First-principles data

Q: What does HSEsol give for the (001) surface of β-BeO (6.7 Å slab)?
A: The CBM depth below vacuum is 1.4 eV.
When BeO (P63mc) is measured, the electron affinity is 1.5 eV.

Q: What does DFT (PBE) give for Nb substituting for W in WReO6 (space group P4/mmm) (1 in 4)?
A: The unit cell dimension a is 3.824 Å, the c-axis length is 7.662 Å, the doped-site bond distance d_avg, averaged over the 6 nearest neighbours is 1.963 Å and the change in average atomic volume is 0.933 %.

Q: What does r²SCAN+rVV10 give for Cr2In (space group #139) (remark: doubtful: it includes the strain energy of another functional's geometry)?
A: The E_f is 0.4 eV per atom.

Q: What does DFT (PBE) give for TiTaSi4 (space group #22)?
A: The density of electronic states g(E) within roughly 0.4 eV on either side of the Fermi level is 0.287 states/eV per atom.

Q: What does DFT-LDA give for PdAu2 (space group #139)?
A: The atomic volume is 16 A^3/atom.

Task: estimate the DFT (PBE) result for B substituting for N in Hf4C3N (space group P4/mmm) (under +1.6% of biaxial strain in the (001) plane, 1 in 4) (remark: doubtful).
Answer: substitution energy 2.8 eV

Task: estimate the WC result for a thin (0001)-oriented layer of Fe3Ni2 (roughly 8 Å in thickness, a {111} face of the cubic parent, outermost iron substituted with ruthenium).
Answer: net magnetic moment μ 1.7 μB/atom

Q: What does rev-vdW-DF2 give for Ti2NbSnS8 (space group #2)?
A: The atomic volume is 21 A^3/atom.

Q: What does r2SCAN meta-GGA give for a neutral sulfur-on-selenium antisite (site 3 of 3) in ordered Cd0.5Zn0.5S0.25Se0.75 (space group #6) (32-site supercell, all Δμ = 0 relative to the elemental phases)?
A: The ΔE_f is -0.1 eV.

Task: estimate the PBE+U result for LaCu2InO4 (space group #12) (at a (001) biaxial strain of +2%, indices referred to the ordered structure's axes).
Answer: calculated maximum bandgap in the neighbourhood of the Fermi energy 1.320 eV and calculated E_LUMO − E_HOMO 1.320 eV

Task: estimate the PBE+D3(BJ) result for a neutral S vacancy (next to 3 Sc) in ScVS2Se2 (space group P3m1) (24-atom cell, from the pure elements).
Answer: ΔE_f 1.5 eV

Task: estimate the DFT (PBE) result for InAlO3 (space group Imma).
Answer: unit cell dimension a 5.317 Å, cell length b 7.609 Å, c-axis length 5.108 Å, ρ 6.101 g/cm3, ⟨d_NN⟩ 1.961 Å and average distance from In to its 5 nearest neighbors 2.196 Å